rhombohedral Tl₃Sc₃PaS₈ [R3̄m] by r²SCAN+rVV10 → heat of formation -1.64 eV atom⁻¹
orthorhombic Sr₃Ni₂Ge₃ [Cmcm] by r²SCAN → heat of formation -0.48 eV atom⁻¹
trigonal Pt₂AuSn₆ [P3̄1m] by r²SCAN → heat of formation -0.26 eV atom⁻¹
trigonal Mg₇Pd₂Zn [P3m1] by r²SCAN → heat of formation -0.27 eV atom⁻¹
Ca5Ta4O15 [P-3c1] by r²SCAN → heat of formation -3.27 eV atom⁻¹
monoclinic Th₄BTe₂Se [P2/m] by r²SCAN+rVV10 → heat of formation -1.21 eV atom⁻¹
monoclinic C₁₀H₈N₄O₁₄SYb₂ [C2/c] by r²SCAN+rVV10 → heat of formation -1.13 eV atom⁻¹
BiMnIn2S6 [P21/m] by r²SCAN+rVV10 → heat of formation -0.66 eV atom⁻¹
monoclinic GaSe₂ [Pm] by r²SCAN+rVV10 → heat of formation -0.47 eV atom⁻¹
K5Ce2(SO4)6·H2O [Cc] by r²SCAN+U → heat of formation -2.16 eV atom⁻¹
orthorhombic Zr₆AuC₄ [Cmcm] by r²SCAN → heat of formation -0.91 eV atom⁻¹
Co3Ni3Si2 [R3m] by r²SCAN → heat of formation -0.26 eV atom⁻¹